Calculated properties

crystal  symmetry  case  functional  remark  result
Sb3AsO6  P-1  (110) surface, against: water  band alignment (HSE06, as a correction to r2SCAN+rVV10)  -  HER driving force of conduction-band electrons at pH 7 from HSE06 1.55 eV; E(O₂/H₂O) − EV (HSE06, pH 7) 0.43 eV; lesser of the H₂ and O₂ evolution margins in neutral water at the lowest-energy facet with the HSE06 hybrid functional 0.43 eV
orthorhombic Pb4O3Br2  #55  (100) face, against: water  band alignment (HSE06, as a correction to r2SCAN+rVV10)  -  HER driving force of conduction-band electrons at pH 7 from HSE06 0.46 eV; E(O₂/H₂O) − EV (HSE06, pH 7) 0.87 eV; lesser of the H₂ and O₂ evolution margins in neutral water at the lowest-energy facet with the HSE06 hybrid functional 0.46 eV
tetragonal Mg4CdTe5  #82  (210) face, against: water  band alignment (HSE06, as a correction to r2SCAN+rVV10)  -  HER driving force of conduction-band electrons at pH 7 from HSE06 0.71 eV; E(O₂/H₂O) − EV (HSE06, pH 7) 1.02 eV; lesser of the H₂ and O₂ evolution margins in neutral water at the lowest-energy facet with the HSE06 hybrid functional 0.71 eV
trigonal WSeS  #164  (0001) face  band alignment (HSE06, as a correction to r2SCAN+rVV10)  about 0.7 eV more on a face of like energy  HER driving force of conduction-band electrons at pH 7 from HSE06 -0.24 eV
Na3ScIn2S6  C2/m  (131) surface, against: water  band alignment (HSE06, as a correction to r2SCAN)  -  HER driving force of conduction-band electrons at pH 7 from HSE06 0.86 eV; E(O₂/H₂O) − EV (HSE06, pH 7) 0.78 eV; HSE06 minimum band-edge margin for overall water splitting at neutral pH 0.78 eV
monoclinic Li2ZnGeSe2S2  #7  (010) face  band alignment (HSE06, as a correction to r2SCAN+rVV10)  -  HER driving force of conduction-band electrons at pH 7 from HSE06 0.62 eV; E(O₂/H₂O) − EV (HSE06, pH 7) 1.46 eV; lesser of the H₂ and O₂ evolution margins in neutral water at the lowest-energy facet with the HSE06 hybrid functional 0.62 eV
GeSi11C12  P31m  (10-10) surface, against: water  band alignment (HSE06, as a correction to r2SCAN+rVV10)  -  HER driving force of conduction-band electrons at pH 7 from HSE06 0.96 eV; E(O₂/H₂O) − EV (HSE06, pH 7) 0.95 eV; lesser of the H₂ and O₂ evolution margins in neutral water at the lowest-energy facet with the HSE06 hybrid functional 0.95 eV
monoclinic Li6Cd2ZnSi3Se12  #7  (010) face  band alignment (HSE06, as a correction to r2SCAN+rVV10)  -  HER driving force of conduction-band electrons at pH 7 from HSE06 1.03 eV; E(O₂/H₂O) − EV (HSE06, pH 7) 1.33 eV; lesser of the H₂ and O₂ evolution margins in neutral water at the lowest-energy facet with the HSE06 hybrid functional 1.03 eV